barium lutetium bismuth oxide Ba2LuBiO6 (#148)
functional: mBJ
calculated TB-mBJ bandgap: 3.20 eV